Computed values

added hydrogen atom in amorphous Ru80P20, not ZPE-corrected, mean across cells
functional: PBEsol on rescaled r2SCAN geometries
remark: the same calculation in r2SCAN missed its lab check on diffusion barriers; for H in metallic glasses such barriers are mostly above the measured ones; a learned potential made the glass
activation energy of permeation (per atom, from H2 gas): 0.50 eV
activation energy of diffusion: 0.71 eV

added oxygen atom in amorphous TiB2, not ZPE-corrected, mean across cells
functional: RPBE on rescaled r2SCAN geometries
remark: not checked against measurements; the glass itself settled at a saddle, which makes this unsure; an unconverged hop may be higher; a lower path may have been missed; for H in metallic glasses such barriers are mostly above the measured ones; a learned potential made the glass
activation energy of permeation (per atom, from triplet O2 gas): 0.18 eV

an extra B atom in amorphous TaN, in one cell, at the highest saddle of the easiest endless path, with nearby atoms N 2.02, N 2.09, Ta 2.14, Ta 2.20, Ta 2.21, Ta 2.36, Ta 2.43 Å away, without zero-point energy
functional: RPBE on rescaled r2SCAN geometries
remark: not checked against measurements; for H in metallic glasses such barriers are mostly above the measured ones; a learned potential made the glass
activation energy of permeation (per atom, from α-rhombohedral B): 2.33 eV

an extra He atom in amorphous Ta2N, in one cell, at the highest saddle of the easiest endless path, with nearby atoms Ta 1.82, Ta 2.05, Ta 2.19 Å away, without zero-point energy
functional: PBEsol on rescaled r2SCAN geometries
remark: not checked against measurements; one hop may have a higher saddle; for H in metallic glasses such barriers are mostly above the measured ones; a learned potential made the glass
activation energy of permeation (per atom, from He gas): 3.92 eV

an extra B atom in amorphous Ti60Ni40, in one cell, at the highest saddle of the easiest endless path, with nearby atoms Ni 1.90, Ni 1.92, Ti 2.19, Ti 2.31, Ti 2.40, Ti 2.41 Å away, without zero-point energy
functional: RPBE on rescaled r2SCAN geometries
remark: not checked against measurements; a learned potential made the glass
activation energy of permeation (per atom, from α-rhombohedral B): 0.38 eV

added nitrogen atom in amorphous Ta75Si25, one cell, maximum saddle on the easiest long-range path, surrounding Ta at 1.96, 1.97, 2.05, 2.08 Å, zero-point energy excluded
functional: DFT-r2SCAN
remark: not checked against measurements; for H in metallic glasses such barriers are mostly above the measured ones; a learned potential made the glass
activation energy of permeation (per atom, from N2 gas): -0.74 eV
activation energy of diffusion: 2.36 eV

added bromine atom in amorphous TaN, not ZPE-corrected, mean across cells
functional: PBEsol on rescaled r2SCAN geometries
remark: not checked against measurements; a saddle's energy may be too low, if the glass itself settled; a cell of the glass isn't fully settled; the settled glass's own saddles weren't calculated, which makes the barrier unsure; for H in metallic glasses such barriers are mostly above the measured ones; a learned potential made the glass
activation energy of permeation (per atom, from Br2 gas): 5.00 eV

added oxygen atom in amorphous Ti38B25N37, ZPE-uncorrected, 1.82, 1.85 and 1.91 Å from nearby titanium atoms, at the highest TS of one cell's lowest-barrier percolating path
functional: RPBE on rescaled r2SCAN geometries
remark: not checked against measurements; for H in metallic glasses such barriers are mostly above the measured ones; a learned potential made the glass
activation energy of permeation (per atom, from triplet O2 gas): -0.58 eV